Calculated properties

## Rb2TeCl3I3 [R3m], on the lattice of Cs2TeCl3I3
GGA-PBEsol results
electron effective mass m*: 0.47 mₑ

## Sn2ZrTiO6 (tin zirconium titanium oxide) [Amm2]
RPBE results
electron effective mass m*: 0.34 mₑ

## TiSi3O8 [P3m1]
GGA-PBE results
remark: doubtful
electron effective mass m*: 4.53 mₑ

## Ga3AlAs4 (gallium aluminum arsenide) [Amm2], at a pressure of 1.5 GPa
GGA-PBEsol results
electron effective mass m*: 0.05 mₑ

## Y3AlN4 [Pm]
optB86b-vdW results
electron effective mass m*: 0.34 mₑ

## Pb2SrTi3O9 (lead strontium titanium oxide) [Amm2]
PBEsol+U results
electron effective mass m*: 0.81 mₑ

## PbCaZr2O6 (lead calcium zirconium oxide) [P4/mmm]
GGA-PBEsol results
remark: doubtful
electron effective mass m*: 0.69 mₑ

## NaLiI6O16 [P-4], -0.8% biaxial strain in the (100) plane
r2SCAN+D3(BJ)-ATM results
remark: doubtful: the cells may differ in a second way, such as a distortion that only some of them made, so their differences needn't come from the stated change
electron effective mass m*: 1.32 mₑ